Calculated properties

1. intermediate for Ga-P bond breaking in wet etching of GaP by aqueous OH⁻ (cluster model Ga(OH)₂(H₂O)-PH₂), 4 further explicit waters, etchant at 1 mol/L, hydrolysis; at this point: with the bond broken and no new group other than water on the metal: B3LYP-D4/C-PCM Ga–P_LG distance (LG: leaving group) 4.112 angstrom
2. second reaction intermediate (IM2) in the aqueous-phase Ga–P scission of the GaP model cluster Ga(OH)₂(H₂O)-PH₂ by HBr, 3 further explicit waters, etchant at 1 mol/L, its parts already together, a path on which the metal first binds the new group; at this point: with the bond whole and a new group other than water on the metal: B3LYP-D4/C-PCM Ga–P_LG distance (LG: leaving group) 2.652 angstrom, gallium–bromine distance in the new bond 2.403 angstrom, angle subtended at the central atom by the added group and the leaving group 91 °
3. first activated complex formed when an aqueous OH⁻ ion breaks the gallium–phosphorus bond of the GaP model compound Ga(OH)₂(H₂O)-PH₂, 6 further explicit waters, etchant at 1 mol/L, hydrolysis; at this point: Ga-P breaks: B3LYP-D4/C-PCM Ga–P_LG distance (LG: leaving group) 3.514 angstrom, magnitude of the imaginary vibrational frequency 56 cm^-1
4. second TS in the aqueous Ga-P bond-breaking reaction between HCl and the Ga(OH)₂(H₂O)-PH₂ cluster model of GaP, 3 further explicit waters, etchant at 1 mol/L, its parts already together, a path on which the metal first binds the new group; at this point: 3 H transfers: B3LYP-D4/C-PCM Ga–P_LG distance (LG: leaving group) 2.369 angstrom, magnitude of the imaginary vibrational frequency 1112 cm^-1
5. the first transition state in the aqueous cleavage of the Ga-P bond of Ga(OH)2(H2O)-PH2 (a cluster model of GaP) by HCl, 3 further explicit waters, etchant at 1 mol/L, its parts already together, a path on which the metal first binds the new group; at this point: Ga-Cl forms: B3LYP-D4/C-PCM (remark: the vibrations don't confirm a saddle) Ga–P_LG distance (LG: leaving group) 2.320 angstrom, magnitude of the imaginary vibrational frequency 16 cm^-1, length of the forming Ga–Cl bond 3.253 angstrom, angle between the forming bond and the leaving-group bond 90 °
6. intermediate in the aqueous cleavage of the Ga-P bond of GaCl2(H2O)-PH2 (a cluster model of GaP) by acid hydrolysis with H3O⁺, 3 further explicit waters, etchant at 1 mol/L, hydrolysis; at this point: with the bond whole and no new group other than water on the metal: B3LYP-D4/C-PCM Ga–P_LG distance (LG: leaving group) 2.541 angstrom
7. second transition state for cleavage of the Ga–P bond in the GaP cluster model Ga(OH)₂(H₂O)-PH₂ by OH⁻ in water, 3 further explicit waters, etchant at 1 mol/L, hydrolysis; at this point: H transfer: B3LYP-D4/C-PCM Ga–P_LG distance (LG: leaving group) 3.979 angstrom, magnitude of the imaginary vibrational frequency 886 cm^-1
8. 3rd TS of Ga-P scission in GaP wet etching (etchant H₃PO₄, water solvent, cluster model Ga(OH)₂(H₂O)-PH₂), 3 further explicit waters, etchant at 1 mol/L, a path on which the metal first binds the new group; at this point: Ga-P breaks: B3LYP-D4/C-PCM Ga–P_LG distance (LG: leaving group) 3.182 angstrom, magnitude of the imaginary vibrational frequency 43 cm^-1
9. second TS in the aqueous Ga-P bond-breaking reaction between HBr and the GaCl₂(H₂O)-PH₂ cluster model of GaP, 3 further explicit waters, etchant at 1 mol/L, its parts already together, a path on which the metal first binds the new group; at this point: Ga-Br forms: B3LYP-D4/C-PCM Ga–P_LG distance (LG: leaving group) 2.435 angstrom, magnitude of the imaginary vibrational frequency 36 cm^-1, length of the forming Ga–Br bond 2.716 angstrom, angle between the forming bond and the leaving-group bond 80 °
10. second intermediate in the aqueous oxidation of the Ga-P bond of Ga(OH)2(H2O)-PH2 (a cluster model of GaP) by HO2⁻, 3 further explicit waters, etchant at 1 mol/L, multistep oxidation; at this point: with the bond whole and no new group other than water on the metal after the oxidant has split: B3LYP-D4/C-PCM Ga–P_LG distance (LG: leaving group) 2.391 angstrom
11. the first transition state in the aqueous oxidation of the Ga-P bond of Ga(OH)2(H2O)-PH2 (a cluster model of GaP) by HO2⁻, 3 further explicit waters, etchant at 1 mol/L, multistep oxidation; at this point: P-O forms and O-O breaks: B3LYP-D4/C-PCM Ga–P_LG distance (LG: leaving group) 2.363 angstrom, magnitude of the imaginary vibrational frequency 540 cm^-1
12. aqueous Ga(OH)2(H2O)-PH2, before any attack on the bond shown by the dash: B3LYP-D4/C-PCM Ga–P_LG distance (LG: leaving group) 2.334 angstrom
13. the first intermediate in the aqueous cleavage of the Ga-P bond of GaCl2(H2O)-PH2 (a cluster model of GaP) by HF, 3 further explicit waters, etchant at 1 mol/L, a path on which the metal first binds the new group; at this point: with the bond whole and a new group other than water on the metal: B3LYP-D4/C-PCM Ga–P_LG distance (LG: leaving group) 2.335 angstrom, gallium–fluorine distance in the new bond 1.878 angstrom, angle subtended at the central atom by the added group and the leaving group 111 °
14. the first transition state in the aqueous cleavage of the Ga-P bond of Ga(OH)2(H2O)-PH2 (a cluster model of GaP) by acid hydrolysis with H3O⁺, no further explicit waters, etchant at 1 mol/L, hydrolysis; at this point: 2 H transfers: B3LYP-D4/C-PCM Ga–P_LG distance (LG: leaving group) 2.348 angstrom, magnitude of the imaginary vibrational frequency 1234 cm^-1
15. gaseous Ga(PH3)⁺, singlet, cation of: (phosphine)gallium: ωB97X-D3(BJ) Ga–P distance 2.792 angstrom
16. second TS of hydrolytic Ga–P bond scission by H2O in aqueous GaCl₂(H₂O)-PH₂ (a molecular model of GaP), 3 further explicit waters, in pure water, hydrolysis; at this point: Ga-P breaks: B3LYP-D4/C-PCM Ga–P_LG distance (LG: leaving group) 3.022 angstrom, magnitude of the imaginary vibrational frequency 71 cm^-1
17. intermediate in the aqueous cleavage of the Ga-P bond of Ga(OH)2(H2O)-PH2 (a cluster model of GaP) by acid hydrolysis with H3O⁺, 3 further explicit waters, etchant at 1 mol/L, hydrolysis; at this point: with the bond whole and no new group other than water on the metal: B3LYP-D4/C-PCM Ga–P_LG distance (LG: leaving group) 2.413 angstrom
18. the third transition state in the aqueous cleavage of the Ga-P bond of Ga(OH)2(H2O)-PH2 (a cluster model of GaP) by acetic acid, 3 further explicit waters, etchant at 1 mol/L, a path on which the metal first binds the new group; at this point: Ga-P breaks: B3LYP-D4/C-PCM Ga–P_LG distance (LG: leaving group) 3.168 angstrom, magnitude of the imaginary vibrational frequency 39 cm^-1
19. second transition state in the aqueous oxidation of the Ga-P bond of Ga(OH)2(H2O)-PH2 (a cluster model of GaP) by H2O2 with H3O⁺, 3 further explicit waters, etchant at 1 mol/L, its parts already together, multistep oxidation; at this point: H transfer: B3LYP-D4/C-PCM Ga–P_LG distance (LG: leaving group) 2.390 angstrom, magnitude of the imaginary vibrational frequency 685 cm^-1